Calculated properties

gaseous BCl, name: boron monochloride
functional: PBE0-D3(BJ)//ωB97X-D3(BJ)
vertical IP: 9.92 eV
IE_ad: 9.71 eV

reaction Ta((CH3)3CN)(N(CH3)2)3(g) + 6 Al(CH3CH(CH2)CH3)3(g) → Al3Ta(s) + 3 Al(CH3CH(CH2)CH3)2(N(CH3)2)(g) + (CH3)3CNH2(g) + 5 CH3CH(CH3)CH3(g) + 7 CH3C(CH2)CH3(g)
functional: r2SCAN+rVV10//rev-vdW-DF2
remark: this method missed its lab check, putting depositions too far uphill
reaction energy without zero-point or thermal corrections: -0.47 eV
reaction free energy at 200 °C with each gas at 1 bar: -7.21 eV
reaction free energy at 300 °C with each gas at 1 bar: -8.54 eV
reaction free energy at 400 °C with each gas at 1 bar: -9.85 eV